1. LaPd₆Al₄ intermetallic [P6̄m2]: r²SCAN mean Bader charge (La) 1.55 e, mean Bader charge (Pd) -1.34 e, mean Bader charge (Al) 1.62 e
2. Y₂CaGeC [P4/mmm]: r²SCAN mean Bader charge (Ca) 1.32 e, mean Bader charge (Y) 1.66 e, mean Bader charge (Ge) -2.31 e, mean Bader charge (C) -2.34 e
3. Hf₈Pd₃Cu intermetallic [P4/mmm]: r²SCAN mean Bader charge (Pd) -1.49 e, mean Bader charge (Cu) -1.18 e
4. PtGe [C2/m]: r²SCAN mean Bader charge (Pt) -0.66 e, mean Bader charge (Ge) 0.66 e